Calculated properties

Formula	Symmetry	System	measured	Functional	Remark	E_form [eV atom⁻¹]
TiCoCu	Imma	-	-	optB88-vdW	doubtful: it includes the strain energy of another functional's geometry	-0.14
FePtB	Ima2, orthorhombic	-	-	DFT (PBEsol)	-	-0.15
Pd6Ge2Si	P-6, hexagonal	-	-	BLYP	doubtful: it includes the strain energy of another functional's geometry	-0.38
Cu2ZnSiO4	P-3m1	-	-	SevenNet-l3i5 (machine-learned potential)	-	-1.04
C7Si5	Cm, monoclinic	-	-	AM05	-	0.39
Cs2BiSbO4	C2, monoclinic	C2 order with 33% unlike pairs	-	PBE+D3(BJ)	doubtful: it includes the strain energy of another functional's geometry	-1.46
ZrWN2	P-6, hexagonal	-	-	DFT (PBEsol)	doubtful: it includes the strain energy of another functional's geometry	-1.18
AuAgHg6	R-3m, rhombohedral	-	-	DFT (PBE)	-	0.09
SrMg2	P6_3/mmc, hexagonal	-	formation enthalpy = -21.3 kJ/mol (Laves phase)	DFT-LDA	-	-0.12
TiHfSi2	Pmmm	-	-	TPSS	doubtful: it includes the strain energy of another functional's geometry	-0.53
MgZnAsCl	P3m1, trigonal	-	-	PET-MAD-S 1.6 (machine-learned potential)	-	-0.70
AuBe	P2_13, cubic	-	-	DFT-LDA	-	-0.19
HfNbTi2Si4	Pmmm, orthorhombic	-	-	MACE-MPA-0 (machine-learned potential)	-	-0.46
AgMnAs	P4/nmm, tetragonal	-	-	PET-OMat-S (machine-learned potential)	-	0.10
MgZn2O3	Cm, monoclinic	-	-	PW91	doubtful: it includes the strain energy of another functional's geometry	-1.87
Si2CGe	P3m1, trigonal	-	-	DFT (PBEsol)	-	0.31
InAg7Se4	C2/m	-	-	DFT (PBEsol)	-	0.00
Fe2AsO5	C2/c, monoclinic	-	-	PBE+U	-	-1.69
NiCdGa4Bi4	C222, orthorhombic	-	-	vdW-DF-cx	doubtful: it includes the strain energy of another functional's geometry	0.10
Zn2SO4	P2/c	-	-	PBE+D3(BJ)	-	-1.19
ordered In0.5Ga0.5O	-	sheet	-	PBE+D3(BJ)	doubtful: it includes the strain energy of another functional's geometry	-1.13
LaTlSSe	R3m, rhombohedral	-	-	MACE-MPA-0 (machine-learned potential)	-	-1.50
PbSi3Ge4	Amm2, orthorhombic	-	-	LAK	-	0.18
RbTl2CoO3	Pmmn, orthorhombic	-	-	PBE+U	-	-1.15